amorphous WO3 surface bearing 4.1 OH groups per square nanometer, a model of the native oxide on W metal, reaction O-H* + MoO2Cl2 → O-MoO2Cl* + HCl at a full inhibitor layer of bis(dimethylamino)dimethylsilane (bound by SiMe2(NMe2)2 + 2 H* → SiC4H13N* + C2H7N; 2.0 per nm²), less one molecule per cell,, supercell area of 1.46 nm² / r2SCAN+rVV10 (remark: not checked against measurements; one patch of a glass that a learned potential made) / reaction energy with the products still adsorbed, referenced to the separated reactants: -1.06 eV / ΔE_rxn (separated reactants → separated products): -0.52 eV
monoclinic (P21/c) ZrO2 with Ge on 3.12% of the cation sites, stress-free, one quasi-random Zr31GeO64 cell / DFT (LDA) (remark: not checked against measurements) / short lattice constant of the pseudocubic cell: 5.079 Å / middle pseudocubic lattice parameter: 5.158 Å / largest pseudocubic lattice parameter: 5.254 Å
polar orthorhombic (Pca21) Hf0.5Zr0.5O2 with Te on 12.5% of the cation sites, stress-free, one quasi-random Hf14Zr14Te4O64 cell, uniform polarization reversal through the tetragonal structure / DFT (LDA) (remark: not checked against measurements; the tetragonal structure is distorted) / ΔEsw (switching barrier): 74.9 meV per formula unit / energy of the polarization-reversed state with respect to the starting state, for a fixed dopant arrangement: 1.5 meV per formula unit / Psp (half the switching charge along c): 47.3 μC/cm²
Cl on S's site near the interface of amorphous HfO2 on monolayer MoS2, 1.3 Å inside the MoS2 monolayer, measured from interface 1 / r2SCAN+rVV10 (remark: one site in one model; includes a wider rearrangement of the stack; a broken-symmetry spin state; its depth differs with its charge; the same calculation in HSE06 missed its lab check) / thermodynamic charge transition level ε(+1/-2) relative to the valence band maximum of monolayer MoS2: 1.43 eV / thermodynamic charge transition level ε(0/-2) relative to the valence band maximum of monolayer MoS2: 1.42 eV
rutile TiO2 with 2 Y for Ti and 1 O vacancy in 8 formula units, lowest arrangement found, (110) film clamped to the lattice of SnO2, space group Imm2 / DFT (PBEsol) (remark: not checked against measurements; for one orientation of the dopants) / energy of the strained cell relative to the stress-free cell: 29.0 meV per formula unit / in-plane stress (σxx + σyy)/2 (tensile positive): 6.5 GPa / in-plane strain εa imposed through the basal lattice constant (tensile > 0): 0.45 % / strain applied to the film plane via the c lattice parameter (tension positive): 2.93 %
amorphous 2:2:1 indium-gallium-zinc oxide, O atom (bonded to 2 In and 1 Zn; 3.06 Å from the defect) at interstitial H (charge +1; as a hydroxyl; nearest metals Ga at 2.4 Å, Zn at 2.6 Å, In at 2.7 Å, Ga at 2.8 Å and In at 2.9 Å) / HSE06 on r2SCAN geometries (remark: such values missed their lab check; a learned potential made the glass) / ¹⁷O quadrupolar coupling constant C_Q: 3.48 MHz
red copper oxide (Cu2O) (Pn-3m, #224), Bi(Cu) / hybrid DFT (HSE06) (remark: spin-orbit coupling matters here, and is left out; a charge may not be stable) / (2+/1+) thermodynamic transition level above the valence band edge: 0.13 eV / (2+/1+) thermodynamic transition level below the conduction band edge: 1.90 eV / acceptor ionization energy (0/1−): 1.92 eV / (0/1−) thermodynamic transition level below the conduction band edge: 0.11 eV
C dangling bond (backed by three Si) near the interface of nitrided SiO2 on 4H-SiC(11-20), 0.7 Å into the 4H-SiC from interface 2, total charge 0, reaction: C• + H2 → C-H + H / r2SCAN + transition-state theory with a kT/h prefactor (remark: one path at one site in one model; the same calculation in HSE06 missed its lab check) / log10 of the ZPE-corrected forward rate constant in s⁻¹ at 125 °C: 6.2 / log10 of the ZPE-corrected forward rate constant in s⁻¹ at 400 °C: 9.2 / common logarithm of the zero-point-corrected back-reaction rate in s⁻¹ at 125 °C: 8.4 / common logarithm of the zero-point-corrected back-reaction rate in s⁻¹ at 400 °C: 10.5
formation of Mo(HCOO)(OH)F2 from MoO2F2 and HCHO via gas-phase addition / ωB97X-D3(BJ) / d(H–C) of the broken bond in the product: 3.45 Å / product Mayer bond order for the broken hydrogen–carbon bond: 0.00 / r(H–O) for the bond formed in the product: 0.97 Å / H-O Mayer BO (bond formed, product): 0.95 / r(C–O) for the bond formed in the product: 1.29 Å / C-O Mayer BO (bond formed, product): 1.26
Mn occupying Al sites at a symmetric tilt boundary in CsCl-type RuAl (Σ = 5, boundary plane (310), tilt axis [001]), solute coverage of 3.55 nm⁻² / LDA + Landauer transport (remark: the same calculation in r2SCAN missed its lab check on pure metals' clean boundaries; what a magnetic solute adds depends strongly on the functional; may not be converged) / change in specific resistance relative to the clean grain boundary: -0.020 fΩ m² / specific resistance: 2.20 fΩ m² / mean probability of electron backscattering at the interface: 74.3 % / Landauer conductance per unit cross-sectional area: 0.3380 ×10¹⁵ S/m²
cubic yttrium sesquioxide, H(i)-H(i), in the q = 0 charge state / DFT (r2SCAN) (remark: such values missed their lab check) / initial-state chemical shift of the oxygen 1s binding energy for one atom 4.2 Å from the centre of the defect, referenced to the perfect lattice: -0.21 eV / initial-state chemical shift of the oxygen 1s binding energy for one atom 4.5 Å from the centre of the defect, referenced to the perfect lattice: -0.15 eV / initial-state chemical shift of the oxygen 1s binding energy for one atom 4.7 Å from the centre of the defect, referenced to the perfect lattice: 0.19 eV / initial-state chemical shift of the oxygen 1s binding energy for one atom 4.9 Å from the centre of the defect, referenced to the perfect lattice: 0.21 eV / initial-state chemical shift of the oxygen 1s binding energy for one atom 5.9 Å from the centre of the defect, referenced to the perfect lattice: 0.18 eV
Mo(CO)6 adsorbed on W(110), with half a layer of O in threefold hollows (2×1), coverage 0.88 per nm², intact / r2SCAN+rVV10 (remark: at best metastable, as a reacted form is lower in r2SCAN+rVV10; a bond of the surface opens) / shortest C-W bond length between adsorbate and surface: 2.09 Å / shortest O-W bond length between adsorbate and surface: 2.02 Å / shortest Mo-O bond length between adsorbate and surface: 2.22 Å / largest change in d(Mo–C) from the free to the adsorbed molecule: 0.297 Å / largest change in d(C–O) from the free to the adsorbed molecule: 0.265 Å
diamond-cubic Ge (Fd-3m), Si on Ge's site next to interstitial F, at the measured lattice, charge +1 / DFT (r2SCAN) (remark: such values missed their lab check; one k-point can split like atoms by about 0.3 eV) / ΔEB(Ge 2p) relative to the perfect crystal (initial state, mean of 4 atoms 4.5 Å from the defect centre): 0.27 eV / initial-state chemical shift of the germanium 2p binding energy for one atom 4.6 Å from the centre of the defect, referenced to the perfect lattice: 0.26 eV
polar o-Hf0.5Zr0.5O2 with 6.25% of the cations replaced by Y and 1.56% of the O sites left vacant as compensation, film orientation (001), -1% biaxial strain, single quasi-random Hf15Zr15Y2O63 supercell, lowest unconstrained path located for switching 32 formula units / HSE06 on r2SCAN+rVV10 geometries (remark: not checked against measurements) / ΔEsw (switching barrier): 33.7 meV per formula unit
amorphous ternary oxide containing indium and gallium in a mole ratio of 1 to 1, O atom (bonded to 1 In and 3 Ga; 3.93 Å from the defect) at interstitial H (charge -1; as a hydroxyl; nearest metals Ga at 2.5 Å, In at 2.6 Å, Ga at 2.8 Å, In at 3.2 Å and In at 3.3 Å) / DFT (r2SCAN) (remark: such values missed their lab check; a learned potential made the glass; metals trap two of the electrons, and in HSE06 such forms are almost never as stable as charge +1) / ¹⁷O quadrupolar coupling constant C_Q: -3.29 MHz / quadrupolar asymmetry parameter ηQ: 0.60
amorphous 2:1:1 indium-gallium-zinc oxide, O vacancy (charge +1; the missing O was bonded to 2 In and 1 Ga; nearest metals In at 1.9 Å, Ga at 2.2 Å, In at 2.2 Å, Zn at 3.8 Å and In at 3.9 Å) / HSE06 on r2SCAN geometries (remark: not checked against measurements; a learned potential made the glass; this form is never the stable one in HSE06) / standard deviation σ of the entire In, Ga and H hyperfine pattern in ESR: 385.5 mT / standard deviation of the complete electron paramagnetic resonance line shape from hyperfine coupling to all indium, gallium and hydrogen nuclei but the single largest contributor: 12.0 mT / participation ratio (PR) of the spin density as a fraction of a roughly 170-atom cell: 0.033